First-principles data

- amorphous oxide of In and Zn in the atomic ratio 1:3, In atom (with a share of the trapped electrons; neighbours O at 2.11, 2.22 and 2.27 Å; nearest metal Zn at 2.72 Å; 1.88 Å from the defect) at an O vacancy holding one H (charge -1; as H on metal; the missing O was bonded to 3 In and 1 Zn; nearest metals Zn at 1.8 Å, In at 1.9 Å, Zn at 2.0 Å, In at 2.8 Å and In at 3.7 Å): LAK on r2SCAN geometries (remark: such values missed their lab check, which had only other elements; a learned potential made the glass; it may ionize in a larger cell; metals trap two of the electrons, and in HSE06 such forms are almost never as stable as charge +1; includes a lasting rearrangement of the glass) ¹¹⁵In NMR quadrupolar coupling parameter C_Q -441 MHz, electric-field-gradient (EFG) asymmetry η 0.31
- amorphous oxide of In and Ga in the atomic ratio 3:1, In atom (bonded to 5 O at 2.06 to 2.16 Å) (the lower in coupling of 2 such), quenched sample no. 7, free of defects: LAK on r2SCAN geometries (remark: such values missed their lab check, which had only other elements; a learned potential made the glass) ¹¹⁵In NMR quadrupolar coupling parameter C_Q 178 MHz
- amorphous In-Ga oxide (In:Ga = 1:2), In atom (bonded to 5 O; 3.17 Å from the defect) at interstitial H (charge -1; as H on metal; nearest metals Ga at 1.6 Å, Ga at 2.0 Å, Ga at 2.9 Å, Ga at 3.0 Å and In at 3.1 Å): LAK on r2SCAN geometries (remark: such values missed their lab check, which had only other elements; a learned potential made the glass; usually not the lowest form at this charge) ¹¹⁵In NMR quadrupolar coupling parameter C_Q -198 MHz
- amorphous 3:2:1 indium-gallium-zinc oxide, In atom (bonded to 5 O; 3.99 Å from the defect) at an O vacancy (charge 0; the missing O was bonded to 3 In and 1 Ga; nearest metals In at 1.9 Å, In at 2.1 Å, In at 2.4 Å, Ga at 2.4 Å and Ga at 3.7 Å): r²SCAN (remark: such values missed their lab check, which had only other elements; a learned potential made the glass; it may ionize in a larger cell) ¹¹⁵In NMR quadrupolar coupling parameter C_Q 71 MHz, electric-field-gradient (EFG) asymmetry η 0.88
- amorphous 1:2:1 indium-gallium-zinc oxide, In atom (bonded to 6 O at 2.05 to 2.38 Å), quenched sample no. 8, free of defects: r2SCAN with semicore states (remark: such values missed their lab check, which had only other elements; a learned potential made the glass; the sign means little, as η is near 1) ¹¹⁵In NMR quadrupolar coupling parameter C_Q 206 MHz
- amorphous 2:1:3 indium-gallium-zinc oxide, In atom (bonded to 5 O; to 6 O without the defect; 2.36 Å from the defect) at an O vacancy holding one H (charge -1; as H on metal; the missing O was bonded to 2 In and 2 Zn; nearest metals Zn at 1.8 Å, Zn at 1.9 Å, In at 2.4 Å, In at 3.1 Å and Zn at 3.5 Å): LAK on r2SCAN geometries (remark: such values missed their lab check, which had only other elements; a learned potential made the glass; the structure isn't a minimum in HSE06; it may ionize in a larger cell; metals trap two of the electrons, and in HSE06 such forms are almost never as stable as charge +1; the sign means little, as η is near 1) ¹¹⁵In NMR quadrupolar coupling parameter C_Q 197 MHz
- amorphous 1:1:2 indium-gallium-zinc oxide, In atom (bonded to 6 O; to 5 O without the defect; 3.94 Å from the defect) at an O vacancy (charge +2; the missing O was bonded to 4 Zn; nearest metals Zn at 1.9 Å, Zn at 2.2 Å, Zn at 2.4 Å, Zn at 2.7 Å and Zn at 2.9 Å): LAK on r2SCAN geometries (remark: such values missed their lab check, which had only other elements; a learned potential made the glass) ¹¹⁵In NMR quadrupolar coupling parameter C_Q 244 MHz
- amorphous In-Zn oxide (In:Zn = 5:1), In atom (bonded to 6 O; to 5 O without the defect; 2.86 Å from the defect) at interstitial H (charge -1; as a hydroxyl; nearest metals In at 2.5 Å, In at 2.5 Å, In at 2.6 Å, In at 2.9 Å and In at 2.9 Å): LAK on r2SCAN geometries (remark: such values missed their lab check, which had only other elements; a learned potential made the glass; the structure isn't a minimum in HSE06; it may ionize in a larger cell; metals trap two of the electrons, and in HSE06 such forms are almost never as stable as charge +1; includes a lasting rearrangement of the glass) ¹¹⁵In NMR quadrupolar coupling parameter C_Q -169 MHz
- amorphous InGaZnO4 (cooled at 270 K/ps), In atom (bonded to 6 O; 3.85 Å from the defect) at an O vacancy with one H 3.5 Å away (charge -1; as H on metal; the missing O was bonded to 1 In and 3 Zn; the metals nearest to the vacant site are In at 1.6 Å, In at 1.8 Å, Zn at 2.0 Å, Zn at 3.6 Å and In at 3.9 Å): LAK on r2SCAN geometries (remark: such values missed their lab check, which had only other elements; a learned potential made the glass; metals trap two of the electrons, and in HSE06 such forms are almost never as stable as charge +1; includes a lasting rearrangement of the glass) ¹¹⁵In NMR quadrupolar coupling parameter C_Q 160 MHz
- amorphous 2:1:2 indium-gallium-zinc oxide, In atom (with a share of the trapped electrons; neighbours O at 2.07, 2.12, 2.27 and 2.43 Å; nearest metal Zn at 2.56 Å; 2.67 Å from the defect) at interstitial H (charge -1; as a hydroxyl; nearest metals Zn at 2.4 Å, Zn at 2.5 Å, In at 2.7 Å, In at 2.9 Å and In at 3.0 Å): r²SCAN (remark: such values missed their lab check, which had only other elements; a learned potential made the glass; it may ionize in a larger cell; metals trap two of the electrons, and in HSE06 such forms are almost never as stable as charge +1; includes a lasting rearrangement of the glass; the sign means little, as η is near 1) ¹¹⁵In NMR quadrupolar coupling parameter C_Q -308 MHz, electric-field-gradient (EFG) asymmetry η 0.93
- amorphous oxide of In and Ga in the atomic ratio 1:1, In atom (neighbours O at 2.05, 2.08, 2.17 and 2.24 Å; H at 1.75 Å; nearest metal Ga at 3.14 Å; 1.75 Å from the defect) at an O vacancy with one H 3.4 Å away (charge -1; as H on metal; the missing O was bonded to 3 In and 1 Ga; the metals nearest to the vacant site are In at 1.5 Å, In at 2.0 Å, Ga at 2.2 Å, In at 3.3 Å and Ga at 3.6 Å): LAK on r2SCAN geometries (remark: such values missed their lab check, which had only other elements; a learned potential made the glass; metals trap two of the electrons, and in HSE06 such forms are almost never as stable as charge +1) ¹¹⁵In NMR quadrupolar coupling parameter C_Q -229 MHz, electric-field-gradient (EFG) asymmetry η 0.49
- amorphous 10:1:1 indium-gallium-zinc oxide, In atom (neighbours O at 2.09, 2.09, 2.12, 2.18, 2.32 and 2.35 Å; nearest metal Ga at 3.03 Å; 2.92 Å from the defect) at interstitial H (charge +1; as a hydroxyl; nearest metals In at 2.8 Å, In at 2.9 Å, In at 2.9 Å, In at 3.0 Å and In at 3.0 Å): r²SCAN (remark: such values missed their lab check, which had only other elements; a learned potential made the glass; includes a lasting rearrangement of the glass) ¹¹⁵In NMR quadrupolar coupling parameter C_Q -136 MHz, electric-field-gradient (EFG) asymmetry η 0.77
- amorphous oxide of In and Zn in the atomic ratio 1:1, In atom (bonded to 5 O; to 4 O without the defect; 2.60 Å from the defect) at interstitial H (charge +1; as a hydroxyl; nearest metals Zn at 2.5 Å, In at 2.6 Å, In at 2.6 Å, In at 2.7 Å and In at 3.1 Å): HSE06 on r2SCAN geometries (remark: such values missed their lab check, which had only other elements; a learned potential made the glass; includes a lasting rearrangement of the glass) ¹¹⁵In NMR quadrupolar coupling parameter C_Q 207 MHz
- amorphous oxide of In and Zn in the atomic ratio 2:1, In atom (neighbours O at 2.16, 2.23, 2.24, 2.27 and 2.29 Å; H at 1.86 Å; nearest metal Zn at 3.16 Å; 1.86 Å from the defect) at an O vacancy holding one H (charge +1; as H on metal; the missing O was bonded to 2 In and 2 Zn; nearest metals Zn at 2.2 Å, Zn at 2.3 Å, In at 2.3 Å, In at 2.6 Å and In at 3.0 Å): r²SCAN (remark: such values missed their lab check, which had only other elements; a learned potential made the glass) ¹¹⁵In NMR quadrupolar coupling parameter C_Q -171 MHz, electric-field-gradient (EFG) asymmetry η 0.82
- amorphous oxide of In and Ga in the atomic ratio 2:1, In atom (bonded to 6 O at 2.15 to 2.34 Å), quenched sample no. 5, free of defects: LAK on r2SCAN geometries (remark: such values missed their lab check, which had only other elements; a learned potential made the glass; the sign means little, as η is near 1) ¹¹⁵In NMR quadrupolar coupling parameter C_Q 146 MHz
- amorphous oxide of In and Zn in the atomic ratio 1:2, In atom (bonded to 6 O; 3.54 Å from the defect) at an O vacancy with two H 4.3 Å away (charge 0; as two H on metals; the missing O was bonded to 4 In; the metals nearest to the vacant site are In at 2.2 Å, In at 2.7 Å, In at 2.7 Å, In at 2.9 Å and Zn at 3.0 Å): r²SCAN (remark: such values missed their lab check, which had only other elements; a learned potential made the glass; includes a lasting rearrangement of the glass) ¹¹⁵In NMR quadrupolar coupling parameter C_Q -124 MHz, electric-field-gradient (EFG) asymmetry η 0.81
- amorphous 3:1:1 indium-gallium-zinc oxide, In atom (bonded to 6 O at 2.10 to 2.35 Å), quenched sample no. 8, free of defects: LAK on r2SCAN geometries (remark: such values missed their lab check, which had only other elements; a learned potential made the glass) ¹¹⁵In NMR quadrupolar coupling parameter C_Q -197 MHz
- amorphous 2:3:1 indium-gallium-zinc oxide, In atom (neighbours O at 2.12, 2.15, 2.15 and 2.30 Å; H at 1.82 Å; nearest metal Zn at 3.04 Å; 1.82 Å from the defect) at interstitial H (charge -1; as H on metal; nearest metals In at 1.8 Å, Ga at 1.9 Å, In at 2.5 Å, Zn at 2.6 Å and In at 3.2 Å): LAK on r2SCAN geometries (remark: such values missed their lab check, which had only other elements; a learned potential made the glass; usually not the lowest form at this charge) ¹¹⁵In NMR quadrupolar coupling parameter C_Q 259 MHz, electric-field-gradient (EFG) asymmetry η 0.40
- amorphous In2O3, In atom (bonded to 5 O; to 6 O without the defect; 2.34 Å from the defect) at interstitial H (charge -1; as a hydroxyl; nearest metals In at 2.3 Å, In at 2.6 Å, In at 2.7 Å, In at 2.9 Å and In at 3.0 Å): r²SCAN (remark: such values missed their lab check, which had only other elements; a learned potential made the glass; metals trap two of the electrons, and in HSE06 such forms are almost never as stable as charge +1; includes a lasting rearrangement of the glass; the sign means little, as η is near 1) ¹¹⁵In NMR quadrupolar coupling parameter C_Q 157 MHz, electric-field-gradient (EFG) asymmetry η 0.90
- amorphous 1:3:2 indium-gallium-zinc oxide, In atom (bonded to 5 O; 3.89 Å from the defect) at an O vacancy (charge 0; the missing O was bonded to 1 In, 1 Ga and 2 Zn; nearest metals In at 1.5 Å, Zn at 1.8 Å, Ga at 2.0 Å, Zn at 2.5 Å and Ga at 3.6 Å): HSE06 on r2SCAN geometries (remark: such values missed their lab check, which had only other elements; a learned potential made the glass) ¹¹⁵In NMR quadrupolar coupling parameter C_Q 233 MHz
- amorphous 5:1:6 indium-gallium-zinc oxide, In atom (bonded to 6 O at 2.07 to 2.35 Å), quenched sample no. 5, free of defects: r2SCAN with semicore states (remark: such values missed their lab check, which had only other elements; a learned potential made the glass) ¹¹⁵In NMR quadrupolar coupling parameter C_Q -216 MHz
- amorphous 1:4:1 indium-gallium-zinc oxide, In atom (bonded to 5 O at 2.08 to 2.27 Å), quenched sample no. 5, free of defects: r2SCAN with semicore states (remark: such values missed their lab check, which had only other elements; a learned potential made the glass; the sign means little, as η is near 1) ¹¹⁵In NMR quadrupolar coupling parameter C_Q -163 MHz